Q: What does r2SCAN + spin-orbit coupling give for rhombohedral KCd2Zn2As2P (R-3m, No. 166)?
A: The spin-orbit-induced spin splitting in the valence band is 0.00 meV, the spin-splitting parameter α of the valence band is 0.00 eV Å, the magnitude of the conduction-band spin splitting is 0.00 meV and the conduction band spin splitting parameter αc is 0.00 eV Å.